We ran r2SCAN+U on rhombohedral EuCo₂As₂O₈ (space group #148) and found that its europium 5d density of states at the Fermi energy per eV per europium atom is 0.001, its europium 4f density of states at the Fermi energy per eV per europium atom is 1.54, its cobalt 3d density of states at the Fermi energy per eV per cobalt atom is 0.003, its arsenic 4s density of states at the Fermi energy per eV per arsenic atom is 0.00, its arsenic 4p density of states at the Fermi energy per eV per arsenic atom is 0.00 and its oxygen 2p density of states at the Fermi energy per eV per oxygen atom is 0.001.